DFT results

*MoO2Cl2 → *MoOCl2 + *O on Mo(321) predosed with aluminum to 5.4 atoms nm⁻², 1.11 nm² cell by harmonic transition-state theory on rev-vdW-DF2 (remark: this method missed its lab check on clean surfaces' barriers; may be too fast, as any rise to the separated fragments isn't counted) => reactive sticking coefficient at 300 °C (log10) 0.0
the reaction Ru(PhEt)(chd)* → Ru(PhEt)* + chd* on Ru(0001) precovered with 7.5 O per nm², 1.59 nm² cell, PhEt: ethylbenzene, chd: 1,3-cyclohexadiene by harmonic transition-state theory on optB88-vdW//rev-vdW-DF2 (remark: the same calculation in rev-vdW-DF2 missed its lab check on clean surfaces' barriers; the path may rise further; any barrier to entering the layer is left out; only an estimate, as no saddle converged; may be too fast, as any rise to the separated fragments isn't counted) => log10 of the reactive uptake coefficient at 300 °C, excluding site blocking by the layer -2.7
dissociation of adsorbed HCOOH into adsorbed HCOO and H on PF3-precovered Ir(111) (2.9 PF3 per nm²), 1.03 nm² cell by harmonic transition-state theory on rev-vdW-DF2 (remark: this method missed its lab check on clean surfaces' barriers; any barrier to entering the layer is left out) => log10 of the reactive uptake coefficient at 300 °C, excluding site blocking by the layer -0.3
reaction Rh(MeCp)(chd)* → Rh(cyclo[CH2CHCHCHCHCH])(MeCp)* + H* on Rh(211) precovered with 1.7 (MeCp) per nm², 1.78 nm² cell, chd: 1,3-cyclohexadiene by harmonic transition-state theory on RPBE//rev-vdW-DF2 (remark: the layer has a lower arrangement that the search missed; the barrier may be too high, as the path starts above the reactants' lowest state; the saddle has no imaginary mode on a rigid slab; DFT didn't follow the whole path; may be too fast, as any rise to the separated fragments isn't counted) => log10 of the reactive uptake coefficient at 300 °C, excluding site blocking by the layer -27.9